DFT results

[HISS] Ca3Ni4In4, (001) film, thickness t ≈ 8 Å (ordered-cell indices), Tl substitution at the outermost In sites: theoretical bandgap = 0.00 eV
[HSE06 hybrid DFT] MgZnAg4Si2S8 [Amm2]: theoretical bandgap = 2.42 eV
[HSE06 hybrid DFT] Y2Pd2In [P4/mbm], (100) surface, 11.5 Å film: theoretical bandgap = 0.00 eV
[r2SCAN meta-GGA] Hf6PtSe2(10-10) surface [P-62m, no. 189], 12.8-Å-thick slab: theoretical bandgap = 0.00 eV